Calculated properties

r2SCAN on HSE06 geometries gives the complex formed by a N atom occupying an O lattice site and a N atom occupying an O lattice site (N_O–N_O) in A-lanthanum sesquioxide (charge -1, spin 1/2, on the O site with 6 La at a mean 2.73 Å and the O site with 4 La at a mean 2.39 Å, about Cs symmetry, nucleus: La with 6 O at 2.37 to 2.86 Å and 1 N at 2.39 Å, 5.08 Å from the atom with the most spin) (remark: this charge is never the stable one; the isotropic part lacks core polarization) an isotropic ¹³⁹La hyperfine coupling a of 29.0 MHz and an axial ¹³⁹La hyperfine coupling b (A∥ = a + 2b) of 2.20 MHz.